Calculated properties

Crystal & Space group & Theory & Width of hyperbolic range [eV] & Mean interband ε2 from 800 to 2500 nm \\
\hline
monoclinic MgIn$_4$Sn & C2/c & r²SCAN & 0.00 & 92 \\